First-principles data

1. Cu2O (Pn-3m), Cl on O's site next to a vacancy of Cu, charge 0, atom: Cu with 1 O at 1.85 Å and 1 Cl at 2.15 Å, 2.1 Å from the defect: HSE06 ΔSCF on r2SCAN geometries (remark: such values missed their lab check, which had only other elements) core-level Cu 2p binding-energy shift (relative to the perfect crystal) 0.56 eV